With DFT-PBEsol, we obtain for silicon incorporated on the gallium sublattice in GaAu [Pnma, No. 62] (6.25% Si-doped) (remark: doubtful: it relaxed to a cell whose proportions differ from the given one's by over 8%) a density of states within about 0.4 eV of the Fermi energy of 0.272 states/eV per atom.
With DFT-PBEsol, we obtain for a neutral As vacancy in MgNi4As2 [P42/mnm] (28-atom cell) a density of states within about 0.4 eV of the Fermi energy of 0.634 states/eV per atom.
With DFT-PBEsol, we obtain for calcium incorporated on the titanium sublattice in titanium disilicide [P3212, No. 153] (1 out of 9) a density of states within about 0.4 eV of the Fermi energy of 0.493 states/eV per atom.
Calculations on bismuth incorporated on the copper sublattice in SnCu2Te3 [Cm, No. 8] (1 out of 10) with r2SCAN+SOC yield a density of states within about 0.4 eV of the Fermi energy of 0.292 states/eV per atom.
Calculations on tantalum incorporated on the platinum sublattice in FeSi-type AlPt (1 out of 32) with DFT-PBEsol yield a density of states within about 0.4 eV of the Fermi energy of 0.241 states/eV per atom.
With DFT-PBEsol, we obtain for a neutral Y vacancy in La3Y2Sn3 [P63/mcm] (32-atom cell) a density of states within about 0.4 eV of the Fermi energy of 0.938 states/eV per atom.
Calculations on a neutral Nb vacancy (site 2 of 6) in Nb14WRh [Cmmm] (32-atom cell) with DFT (r2SCAN) yield a density of states within about 0.4 eV of the Fermi energy of 1.024 states/eV per atom.
Calculations on AlMoHf6 [C2/m, No. 12] with r2SCAN+D3(BJ) yield a density of states within about 0.4 eV of the Fermi energy of 0.851 states/eV per atom.